Ti4AgAl5 (space group P4/mmm, tetragonal), keeping the Ni4AgAl5 lattice
functional: HSE03
computed bandgap: 0.00 eV

CsPN2 (space group Fd-3m, cubic)
functional: MN12-SX
computed bandgap: 4.59 eV

BeAlB (space group F-43m)
functional: HISS
remark: doubtful
computed bandgap: 0.38 eV

Ir2PtCu2Al3 (space group Cmm2, orthorhombic)
functional: HSE12s
computed bandgap: 0.00 eV